r2SCAN gives a substitutional scandium impurity at the indium site in tetragonal InAlP2 [P-4m2] a net atomic charge of Sc from Bader analysis, defect charge state 0 of 1.73 e.